First-principles data

## Au2PdAg (F-43m)
optB88-vdW results
E_f: -0.1 eV atom⁻¹

## MgCu2SiO4 (P-3m1)
MACE-MPA-0 (machine-learned potential) results
E_f: -1.5 eV atom⁻¹

## Ge2SbAlTe5 (P3m1)
PET-OMAD-S (machine-learned potential) results
remark: doubtful: it includes the strain energy of another functional's geometry
E_f: -0.2 eV atom⁻¹

## YAlGa2N4 (Pm)
r2SCAN+D3(BJ) results
remark: doubtful: it includes the strain energy of another functional's geometry
E_f: -1.1 eV atom⁻¹

## TaPtAs2I2 (Pm)
PBE+D3(BJ) results
E_f: -0.2 eV atom⁻¹

## antiperovskite Sc3InN (Pm-3m)
PBEsol results
E_f: -1.3 eV atom⁻¹

## Al2SbBi (P-4m2)
SevenNet-l3i5 (machine-learned potential) results
E_f: 0.0 eV atom⁻¹

## CsKCrF5 (Cmcm)
PBE+U results
E_f: -3.0 eV atom⁻¹

## CrZrCN (Cm)
PBEsol results
E_f: -0.8 eV atom⁻¹

## Ag6AlSb (Pmm2)
PBE results
E_f: 0.0 eV atom⁻¹

## TiTaVSi6 (P2)
PBEsol results
E_f: -0.6 eV atom⁻¹

## Pd7Ge2Si2 (P3m1)
SevenNet-l3i5 (machine-learned potential) results
E_f: -0.5 eV atom⁻¹